MS1 run on Ag2Si2Y (I4/mmm, no. 139), Ca-for-Y substitution, 1 of 5 replaced finished: density of states within about 0.4 eV of the Fermi level = 0.222 states/eV per atom
HISS run on AgCo4Ta (F-43m, no. 216), neutral interstitial O atom, supercell size: 24 atoms finished: density of states within about 0.4 eV of the Fermi level = 0.248 states/eV per atom, spin polarisation near the Fermi level = 1.51 %, net spin moment of the cell = 25.84 μB, largest spin moment on one atom = 2.102 μB
DFT (r2SCAN) run on AuGa2Mg2 (C2/m, no. 12), Al-for-Mg substitution (9-fold site), 1 of 12 replaced finished: density of states within about 0.4 eV of the Fermi level = 0.284 states/eV per atom
HISS run on La2SnGe2 (P4/mbm) finished: density of states within about 0.4 eV of the Fermi level = 0.337 states/eV per atom
r2SCAN+rVV10 run on YNi3Cu9 (P-1), Pt substituting for Cu (next to 10 Cu, 3 Ni and 1 Y), 1 in 18 finished: density of states within about 0.4 eV of the Fermi level = 0.504 states/eV per atom
DFT (PBEsol) run on Hf2RhAu3 (P4mm), Sc substituting for Hf (next to 6 Au and 4 Rh), 1 in 8 finished: density of states within about 0.4 eV of the Fermi level = 0.445 states/eV per atom
MS1 run on Ga2PtZr2 (P4/mbm, no. 127), neutral interstitial H atom, supercell size: 30 atoms finished: density of states within about 0.4 eV of the Fermi level = 0.347 states/eV per atom
hybrid DFT (HSE06) run on Zr2InAl (I-4m2), Ti substituting for Zr (site 1 of 2), 1 in 18 finished: density of states within about 0.4 eV of the Fermi level = 0.386 states/eV per atom